Simulation summary

| crystal | symmetry | system | functional | E_vac − E_F [eV] |
|---|---|---|---|---|
| Pt₂CuB | #63 | (130) surface plane | r²SCAN | 5.3 |